Computed values

HSE06 predicts that a Se substitutional on S (next to 2 Th) in Cs2ThH2S4 in P-1 (substitution level 1/16) (remark: doubtful: the cell isn't fully relaxed) has a calculated widest gap near the Fermi level of 3.454 eV and a calculated gap between filled and empty levels of 3.454 eV.

HSE06 predicts that a Nb substitutional on Hf in K2HfTeO6 in Fm-3m (substitution level 1/4) has a calculated widest gap near the Fermi level of 3.040 eV and a calculated gap between filled and empty levels of 0.000 eV.

r2SCAN+D4 predicts that Cd3ZnTe4 in Pm has a calculated widest gap near the Fermi level of 1.224 eV and a calculated gap between filled and empty levels of 1.224 eV.

r2SCAN50+SOC predicts that a neutral S vacancy (site 3 of 10) in Hf2ZrSn2S10 in Cm (30-atom cell) has a calculated widest gap near the Fermi level of 1.794 eV and a calculated gap between filled and empty levels of 1.424 eV.

sX-LDA gives Rb4KF5 in Immm a calculated widest gap near the Fermi level of 7.603 eV and a calculated gap between filled and empty levels of 7.603 eV.

r2SCAN0 gives KCN6O2 in P-1 a calculated widest gap near the Fermi level of 5.380 eV and a calculated gap between filled and empty levels of 5.380 eV.

HSE06 gives a Se substitutional on Cl in LiH3N3C3O3Cl in R3m (substitution level 1/4) a calculated widest gap near the Fermi level of 2.694 eV, a calculated gap between filled and empty levels of 1.698 eV, a net spin moment of the cell of 1 μB and a largest spin moment on one atom of 0.435 μB.

Measurements on undoped CdS (sphalerite, F-43m) find a band gap of 2.42 eV (298 K). LAK gives an I substitutional on S in hawleyite (CdS) (doped with 12.5% iodine) a calculated widest gap near the Fermi level of 1.564 eV and a calculated gap between filled and empty levels of 0.000 eV.

r²SCAN gives a S substitutional on O (site 3 of 4) in La3AlO6 in Cmc2_1 (substitution level 1/24) a calculated widest gap near the Fermi level of 4.420 eV and a calculated gap between filled and empty levels of 4.420 eV.

HISS predicts that a Mg substitutional on La in LaNi2O4 in C2/c (substitution level 1/4) has a calculated widest gap near the Fermi level of 0.853 eV, a calculated gap between filled and empty levels of 0.853 eV, a net spin moment of the cell of 5 μB and a largest spin moment on one atom of 0.872 μB.

r²SCAN gives Fr2Ni3S4 in Fmmm a calculated widest gap near the Fermi level of 1.140 eV and a calculated gap between filled and empty levels of 1.140 eV.

r²SCAN gives a B substitutional on C in CdFeC2O6 in R-3 (substitution level 1/8) (remark: doubtful) a calculated widest gap near the Fermi level of 1.415 eV.